First-principles data

NiZn2Al6 (P31m, #157), point defect V(Zn)^{×}, 27-atom simulation cell, with respect to the elemental phases / DFT-LDA (remark: doubtful: it includes the strain energy of another functional's geometry) / energy of formation 1.16 eV
PdNi2Ge2Si (P4mm, #99), point defect V(Pd)^{×}, 24-atom simulation cell, with respect to the elemental phases / SCAN (remark: doubtful: it includes the strain energy of another functional's geometry) / energy of formation 1.49 eV
Au2Cu3InSn6 (Cm, #8), point defect V(Sn)^{×} (next to 4 Cu), 36-atom simulation cell, with respect to the elemental phases / HSE06 hybrid DFT (remark: doubtful: it includes the strain energy of another functional's geometry) / energy of formation 0.27 eV
IrPd3In4 (P4/mmm, #123), point defect V(In)^{×} (next to 6 In and 8 Pd), 32-atom simulation cell, with respect to the elemental phases / r2SCAN+SOC (remark: doubtful: it includes the strain energy of another functional's geometry) / energy of formation 1.43 eV
InAlPAs (Cm, #8), point defect V(Al)^{×} (next to 1 As and 3 P), 36-atom simulation cell, with respect to the elemental phases / SevenNet-0 (machine-learned potential) / energy of formation 2.98 eV
Nb2NiAl3 (P63/mmc, #194), point defect Al(Nb)^{×}, 36-atom simulation cell, with respect to the elemental phases / DFT (PBEsol) / energy of formation 1.46 eV
La10Ge3As3 (P31m, #157), point defect V(La)^{×} (next to 3 As, 3 Ge and 8 La), 48-atom simulation cell, with respect to the elemental phases / r2SCAN meta-GGA / energy of formation 1.19 eV
ScZr4 (C2/m, #12), point defect H(i)^{×}, Sc-rich environment, 30 atoms per supercell / DFT (PBEsol) / energy of formation -0.82 eV